Simulation summary

Crystal  Case  Functional  Remark  Result
reactant complex of the gas-phase ligand exchange MoHCp(CO)3 + AlH3 → MoH2(CO)3 + AlH2Cp  singlet  ωB97X-D3(BJ)  -  Al-C distance (bond that the reaction forms) 3.28 Å; Al-C Mayer bond order (bond that the reaction forms) 0.00
amorphous In-Ga oxide (In:Ga = 1:5)  Ga atom (bonded to 4 O; 3.18 Å from the defect) at interstitial H (charge -1; as H on metal; nearest metals Ga at 1.6 Å, In at 2.5 Å, Ga at 3.0 Å, Ga at 3.2 Å and Ga at 3.5 Å)  LAK on r2SCAN geometries  such values missed their lab check; a learned potential made the glass; usually not the lowest form at this charge  quadrupole coupling C_Q of ⁷¹Ga 11.9 MHz
β-Si3N4(0001) with NH2 and NH coverages of 6.0 and 6.0 nm⁻²  etch step (*N)2(*NH)GeF + HCl(g) → (*N)2GeClF···*NH2 (HCl adding across the Ge-N back bond (to *NH); Ge in place of the reacting Si atom), 1.50 nm² cell  transition-state theory on RPBE//r2SCAN+rVV10  r2SCAN+rVV10 missed its lab check on barriers; a higher saddle may lie on the way; a proton is already shared or passed in the adsorbed state  log10 of the rate constant of crossing the barrier in s⁻¹ (from the adsorbed state, 25 °C) -6.8; log10 of the rate constant of crossing the barrier in s⁻¹ (from the adsorbed state, 250 °C) 1.7; log10 of the rate constant of crossing the barrier in s⁻¹ (from the adsorbed state, 600 °C) 6.3
GaAs (gallium monoarsenide)  W substituting for Ga (W_Ga), charge +1, 2 unpaired electrons  DFT (r2SCAN)  -  on-site force constant of W (in any direction) 17.2 eV/Å²
GaN (gallium mononitride)  Cu substituting for Ga (Cu_Ga), charge 0, spin 1, about Cs symmetry, nucleus: Cu with 4 N at 1.96 to 1.99 Å, part of the defect and with the most spin  DD-PBE0 on HSE06 geometries  not checked against measurements  quadrupole coupling eQVzz/h of ⁶³Cu -64.7 MHz
Ni(cyclo[CCHCHCHCH]) adsorbed on Al/Ni-terminated NiAl(110) precovered with 1.8 Ni(Cp) per nm²  1.64 nm² cell  r2SCAN+rVV10//rev-vdW-DF2  the same calculation in rev-vdW-DF2 missed its lab check on clean surfaces; the clean surface's cell may differ in width  change in adsorption energy from the clean surface (positive if weaker) -0.12 eV
Rb + Sn system (two neutral atoms in free space)  lowest electronic state found, classical scattering by the repulsive part of the potential, by centre-of-mass energy  scalar-relativistic CCSD(T)  not checked against measurements  momentum-transfer cross section (at 100 eV) 5.38 Å²; momentum-transfer cross section (at 300 eV) 3.28 Å²; momentum-transfer cross section (at 1000 eV) 1.82 Å²; momentum-transfer cross section (at 3000 eV) 0.951 Å²
gas-phase negative ion formation via e⁻ + AlH2F → AlH2 + F⁻  -  CCSD(T)//ωB97X-D3(BJ)  not checked against measurements  thermochemical threshold energy at 0 K 3.50 eV
loss of one H atom from adsorbed CH3CHCH2 to the Co(0001) surface, leaving CH3CHCH* and H*  -  rev-vdW-DF2  not checked against measurements  reaction energy (each species adsorbed separately) -0.02 eV
bixbyite diindium trioxide  Fe substituting for In (Fe_In), charge 0, spin 5/2, on the In site with 6 O at a mean 2.19 Å, about C2 symmetry, nucleus: In with 6 O at 2.13 to 2.24 Å, 3.82 Å from the atom with the most spin, mean of 2 alike  hybrid DFT (HSE06)  -  quadrupole coupling eQVzz/h of ¹¹⁵In 145 MHz; field-gradient asymmetry η 0.74; net spin on the atom (in its Voronoi cell) 0.002 electrons; net p spin on the atom (in its PAW sphere) 0.001 electrons; net d spin on the atom (in its PAW sphere) 0.001 electrons
otherwise hydrogen-terminated Si(001)-2×1 surface  reaction Si2Cl6(g) → Si2Cl5* + Cl* (dissociative adsorption) at the two atoms of one dimer (bare Si and bare Si), 2.36 nm² cell  r2SCAN+rVV10  -  change in the cell's outward dipole (at the transition state, from the surface before the step) -0.74 e Å; Hirshfeld charge of the reacting Cl atom (at the transition state) -0.09 e; change in the cell's outward dipole (with the products adsorbed, from the surface before the step) -0.24 e Å
AlN (aluminium nitride)  diffusion of Al-site Fe via Al vacancies, path: the lowest for long-range travel within one plane, charge -3  hybrid DFT (HSE06)  not checked against measurements  migration barrier 2.35 eV
bare TiN(100)  C atom (in CHO2; bonded to H and 2 O) of reacted HCOOH (split into CHO2 (on Ti) and H (on N)), coverage 0.86 per nm²  PBEsol ΔSCF on r2SCAN+rVV10 geometries  its lab check passed, but had no case like this; other products may be lower  core-level C 1s binding energy (from the Fermi level, calibrated to one measured line) 287.39 eV
Ti(CH3)Cp2 adsorbed on Si-terminated C49-TiSi2(021) (axes a < c < b)  -  RPBE//rev-vdW-DF2  the same calculation in rev-vdW-DF2 missed its lab check; some starts fell apart, so it may be short-lived  formation energy (against Ti(s), CH4(g) and H2(g)) 12.50 eV
zinc-blende carborundum  Y substituting for Si (Y_Si), with the pure elements as reservoirs  rev-vdW-DF2 with HSE06 band edges  not converged with the cell's size; not checked against measurements  formation energy with Fermi level in mid gap 4.44 eV; most stable charge with Fermi level in mid gap -1 e
gas-phase reaction AlF3(thf) → AlF3 + THF  thf: tetrahydrofuran  PBE0-D3(BJ)  this method missed its lab check  bond dissociation enthalpy at 298 K 157.0 kJ/mol; reaction entropy at 298 K and 1 bar 148 J/(mol K)
gas-phase dissociative electron attachment e⁻ + InMe2(NHMe) → InMe2⁻ + NHMe  -  r2SCAN-D4//ωB97X-D3(BJ)  not checked against measurements  thermochemical threshold energy at 0 K 1.51 eV
indium-doped wurtzite GaN (16.7% of cation sites)  (0001) film at -3% biaxial strain, one quasi-random Ga40In8N48 cell  DFT (r2SCAN)  not checked against measurements  longitudinal sound speed along c at open circuit 8.01 km/s
amorphous 3:1:1 indium-gallium-zinc oxide  O atom (bonded to 3 In; 2.97 Å from the defect) at an O vacancy (charge +2; the missing O was bonded to 2 In, 1 Ga and 1 Zn; nearest metals Zn at 2.1 Å, In at 2.5 Å, In at 2.5 Å, Ga at 2.7 Å and In at 3.5 Å)  HSE06 on r2SCAN geometries  such values missed their lab check; a learned potential made the glass; includes a lasting rearrangement of the glass  quadrupole coupling C_Q of ¹⁷O 5.23 MHz
a-Al2O3 (7.2 OH/nm²)  reaction O-H* + Hf(MeCp)2Me2 → O-Hf(MeCp)2Me* + CH4 (Hf(MeCp)2Me2 = dimethylbis(methylcyclopentadienyl)hafnium), 2.22 nm² cell, gas at 10 Pa  transition-state theory on r2SCAN+rVV10  this method missed its lab check on sticking probabilities; includes a surface proton's move; one patch of a glass that a learned potential made; the slab has a lower form  Arrhenius activation energy of the reaction from the adsorbed state (250 °C) 0.20 eV; log10 of the prefactor of the reaction from the adsorbed state in s⁻¹ (250 °C) 11.0; log10 of the rate constant of the reaction from the adsorbed state in s⁻¹ (250 °C) 9.1
amorphous SiO2 with a surface OH density of 4.1 nm⁻²  band of the C-C stretch of CH bonded to two C and Hf (the higher in wavenumber of 2 such; 2 modes per cell) at the reacting site before the step O-H* + O-Hf(C5H5)(NMe2)2* → (O)2Hf(C5H5)(NMe2)* + HNMe2 (earlier: HfCp(NMe2)3 binds at O-H and loses NMe2 as HNMe2), 1.5 nm² cell  rev-vdW-DF2  such values missed their lab check in r2SCAN+rVV10; one small patch, and a learned potential made the glass  harmonic wavenumber (intensity-weighted mean) 1361 cm-1
gas-phase ion-pair dissociation e⁻ + POF3 → PF3⁺ + O⁻ + e⁻  -  B2GP-PLYP-D3(BJ)//ωB97X-D3(BJ)  not checked against measurements  thermochemical threshold energy at 0 K 15.38 eV
loss of one H atom from adsorbed CH3C(CH2)OH to the Rh(111) surface, leaving CH3C(CH)OH* and H*  -  optB88-vdW//rev-vdW-DF2  the same calculation in rev-vdW-DF2 missed its lab check  activation barrier from the adsorbed reactant 0.50 eV; energy of the transition state relative to the gas-phase reactant -0.84 eV
CH3C(CH)O_ads on copper (111)  -  rev-vdW-DF2  -  shortest bond from adsorbate C to surface Cu 2.02 Å; shortest bond from adsorbate O to surface Cu 1.97 Å; C-H bond length within the adsorbate 1.10 Å; longest C-C bond length within the adsorbate 1.51 Å; C-O bond length within the adsorbate 1.29 Å